{"compound": "HfZrTiN₃", "space_group": "P3m1", "system": "biaxially strained by +2.4% in the (0001) plane", "method": "optB88-vdW", "average DOS within approximately ±0.2 eV of the Fermi level [states/eV per atom]": 0.369}
{"compound": "Ti₂ZrMoSi₄", "space_group": "Pm", "method": "r2SCAN+rVV10", "average DOS within approximately ±0.2 eV of the Fermi level [states/eV per atom]": 0.508}
{"compound": "ordered Ta₀.₅Nb₀.₅C", "space_group": "P4/mmm", "system": "+1.5% strain along the [110] axis, no transverse cell relaxation", "method": "TPSS", "average DOS within approximately ±0.2 eV of the Fermi level [states/eV per atom]": 0.340, "Fermi-surface average of vF [10⁵ m/s]": 8.502, "strain energy [meV/atom]": 4.500, "axial stress under uniaxial loading (tensile positive) [GPa]": 9.041}
{"compound": "Nb₆PtAu", "space_group": "Pm-3", "system": "-2.4% (001) biaxial strain, out-of-plane dimension fixed", "method": "DFT (r2SCAN)", "average DOS within approximately ±0.2 eV of the Fermi level [states/eV per atom]": 1.106, "strain energy [meV/atom]": 35.38, "direction-averaged in-plane stress σip (positive for tension) [GPa]": -13.80}
{"compound": "Mo₃Ru₆Co", "space_group": "P3m1", "system": "biaxially strained by -2.25% in the (0001) plane", "method": "DFT-PBEsol", "average DOS within approximately ±0.2 eV of the Fermi level [states/eV per atom]": 0.988, "spin polarization P close to the Fermi level [%]": 1.94, "highest spin magnetic moment among all atomic sites [Bohr magnetons]": 1.256, "strain energy [meV/atom]": 27.69, "direction-averaged in-plane stress σip (positive for tension) [GPa]": -15.08}
{"compound": "GeHfCSn", "space_group": "P3m1", "method": "DFT-PBEsol", "average DOS within approximately ±0.2 eV of the Fermi level [states/eV per atom]": 0.492, "Fermi-surface average of vF [10⁵ m/s]": 3.651}
{"compound": "rutile VO₂", "method": "SCAN", "average DOS within approximately ±0.2 eV of the Fermi level [states/eV per atom]": 0.432, "spin polarization P close to the Fermi level [%]": 100, "highest spin magnetic moment among all atomic sites [Bohr magnetons]": 1.111}
{"compound": "AlCu", "space_group": "R-3m", "method": "r2SCAN+D3(BJ)", "average DOS within approximately ±0.2 eV of the Fermi level [states/eV per atom]": 0.315}
{"compound": "Ta₂VN₃", "space_group": "P-62m", "method": "MS2", "average DOS within approximately ±0.2 eV of the Fermi level [states/eV per atom]": 0.172}
{"compound": "Ti₅CN₄", "space_group": "R-3m", "system": "biaxially strained by -3% in the (11-20) plane", "method": "DFT-PBEsol", "average DOS within approximately ±0.2 eV of the Fermi level [states/eV per atom]": 0.355, "strain energy [meV/atom]": 34.44, "direction-averaged in-plane stress σip (positive for tension) [GPa]": -20.29}
{"compound": "PdFe", "space_group": "Pm-3m", "method": "DFT (r2SCAN)", "remark": "not the ground state", "average DOS within approximately ±0.2 eV of the Fermi level [states/eV per atom]": 1.073, "Fermi-surface average of vF [10⁵ m/s]": 3.538, "spin polarization P close to the Fermi level [%]": -72.32, "highest spin magnetic moment among all atomic sites [Bohr magnetons]": 3.344, "expt.": "PdFe (CuAu type, P4/mmm): ordered moment 2.9 μB (for Fe, ordered state)"}
{"compound": "α-MnTe", "system": "+1% [1-100] uniaxial strain", "method": "DFT-PBEsol", "remark": "doubtful", "average DOS within approximately ±0.2 eV of the Fermi level [states/eV per atom]": 0.196}
{"compound": "Pt2GeSi", "space_group": "Pmn21", "system": "+1.5% biaxial strain in the (001) plane", "method": "DFT-PBE", "average DOS within approximately ±0.2 eV of the Fermi level [states/eV per atom]": 0.255, "strain energy [meV/atom]": 4.808, "direction-averaged in-plane stress σip (positive for tension) [GPa]": 3.112}
{"compound": "Li₃Cu₃PAs", "space_group": "P3m1", "method": "RPBE", "average DOS within approximately ±0.2 eV of the Fermi level [states/eV per atom]": 0.062}
{"compound": "PtCu₃Sn₄", "space_group": "P2/m", "system": "biaxially strained by +2% in the (010) plane", "method": "DFT-PBE", "average DOS within approximately ±0.2 eV of the Fermi level [states/eV per atom]": 0.366, "strain energy [meV/atom]": 4.629, "direction-averaged in-plane stress σip (positive for tension) [GPa]": 1.994}
{"compound": "LiAs", "space_group": "P4/mmm", "method": "DFT-PBEsol", "average DOS within approximately ±0.2 eV of the Fermi level [states/eV per atom]": 0.248, "Fermi-surface average of vF [10⁵ m/s]": 13.52}
{"compound": "AlBNAs", "space_group": "Pmm2", "method": "DFT (LDA)", "average DOS within approximately ±0.2 eV of the Fermi level [states/eV per atom]": 0.199, "Fermi-surface average of vF [10⁵ m/s]": 8.325}
{"compound": "ordered Zr₀.₂Ti₀.₈N", "space_group": "R-3m", "system": "biaxially strained by +1.6% in the (0001) plane", "method": "DFT (r2SCAN)", "average DOS within approximately ±0.2 eV of the Fermi level [states/eV per atom]": 0.386}
{"compound": "Ta2VC3", "space_group": "Immm", "method": "DFT (r2SCAN)", "average DOS within approximately ±0.2 eV of the Fermi level [states/eV per atom]": 0.408}
{"compound": "PtPd2NiGe4", "space_group": "Pm", "system": "+1% biaxial strain in the (001) plane", "method": "DFT (r2SCAN)", "average DOS within approximately ±0.2 eV of the Fermi level [states/eV per atom]": 0.286}
{"compound": "MoFe₂B₄", "space_group": "Immm", "system": "-1% [010] uniaxial strain", "method": "DFT (LDA)", "average DOS within approximately ±0.2 eV of the Fermi level [states/eV per atom]": 0.604, "spin polarization P close to the Fermi level [%]": -58.31, "highest spin magnetic moment among all atomic sites [Bohr magnetons]": 0.659}
{"compound": "SnCrMoSe₆", "space_group": "P3m1", "method": "rev-vdW-DF2", "average DOS within approximately ±0.2 eV of the Fermi level [states/eV per atom]": 0.431, "spin polarization P close to the Fermi level [%]": 44.96, "highest spin magnetic moment among all atomic sites [Bohr magnetons]": 2.592}
{"compound": "La₃Tl", "space_group": "Pm-3m", "system": "biaxially strained by +1% in the (001) plane", "method": "LDA+SOC", "average DOS within approximately ±0.2 eV of the Fermi level [states/eV per atom]": 1.367}
{"compound": "SrAl₂Ge₂", "space_group": "P-3m1", "method": "LAK", "average DOS within approximately ±0.2 eV of the Fermi level [states/eV per atom]": 0.038}